First-principles data

[HSE06] KTl2TaSe4 (I-42m), Cd substituting for Tl, 12.5% Cd: computed energy separation between the highest filled and lowest empty states = 0.693 eV
[mBEEF] AuCuIn₂Te₄ (I-42m, No. 121), Hg-for-Au substitution, 1-in-5 replacement: computed energy separation between the highest filled and lowest empty states = 0.000 eV
[WC] K₂PdF₃Cl (Amm2, No. 38): computed energy separation between the highest filled and lowest empty states = 1.334 eV
[r2SCAN+SOC] ordered Ta₀.₅Nb₀.₅As₁.₂₅P₀.₇₅ (Cm, No. 8), neutral interstitial As, supercell of 36 atoms: computed energy separation between the highest filled and lowest empty states = 0.000 eV
[HSE06] ordered In₀.₇₅Ga₀.₂₅As (R3m, No. 160), neutral H interstitial, supercell of 48 atoms: computed energy separation between the highest filled and lowest empty states = 0.000 eV
[DD-r2SCANH] Sn3Br2I4 (P-3m1), neutral Li interstitial, 36-atom cell: computed energy separation between the highest filled and lowest empty states = 0.000 eV
[HSE06] Cd2Zn5S6Te (R3m), neutral H interstitial, 42-atom cell: computed energy separation between the highest filled and lowest empty states = 0.000 eV
[HSE06] In₂Ga₄As₃Sb₃ (P31m, No. 157), Pb-for-In substitution, 1-in-6 replacement: computed energy separation between the highest filled and lowest empty states = 0.000 eV